r2SCAN predicts that rhombohedral ZnAlAsS (R3m) has a computed smallest valence-to-conduction band gap at the same k-point of 1.818 eV.

r2SCAN predicts that Co substituting for Ir (4-fold site) in Mg2Ir5AlB2 (P4/mbm) (1 in 20) has a density of electronic states g(E) within roughly 0.4 eV on either side of the Fermi level of 0.285 states/eV per atom.

r2SCAN+SOC gives a substitutional Ga impurity at the Sn site in tetragonal SnGe4 (I4_1/a) (1 in 6) a substitution energy E_sub of -0.04 eV.

PBEsol predicts that CoNi2Zn (R-3m) has a magnetization M of 0.58 μB per atom.